First-principles data

compound, space group, system, theory, remark, result
K2Na3Br5, I4/mmm, -, GGA-PBEsol, -, incompressibility 18 GPa
W₂MoS₆, P3m1, biaxially strained by +3% in the (0001) plane, GFN1-xTB (tight binding), doubtful: it relaxed to a cell whose proportions differ from the given one's by over 8%, frequency of the lowest Γ-point optical mode (negative values denote imaginary frequencies) 19.94 cm^-1